Calculated properties

r2SCAN run on InMgSr4 (P4/mmm, tetragonal) finished: site-projected magnetic moment of Mg = -0.03 μB, site-projected magnetic moment of In = 0.09 μB
r2SCAN+U+rVV10 run on CrF6In (C2/m, monoclinic) finished: site-projected magnetic moment of Cr = 2.40 μB
r2SCAN run on VMnAs2 (Pnnm) finished: site-projected magnetic moment of V = 1.75 μB, site-projected magnetic moment of Mn = 3.70 μB, site-projected magnetic moment of As = -0.15 μB
r2SCAN run on α-Sc finished: site-projected magnetic moment of Sc = 0.45 μB
r2SCAN+rVV10 run on C15H15CuN2O6P (P-1, triclinic) finished: site-projected magnetic moment of Cu = 0.68 μB
r2SCAN run on GeIrNi2 (P4/mmm, tetragonal) finished: site-projected magnetic moment of Ni = 0.45 μB, site-projected magnetic moment of Ir = 0.10 μB
r2SCAN run on Ce3Li3MnSe8 (R-3m, rhombohedral) finished: site-projected magnetic moment of Ce = 0.76 μB, site-projected magnetic moment of Mn = 4.02 μB
r2SCAN run on F6HIrK (P1, triclinic) finished: site-projected magnetic moment of Ir = 0.49 μB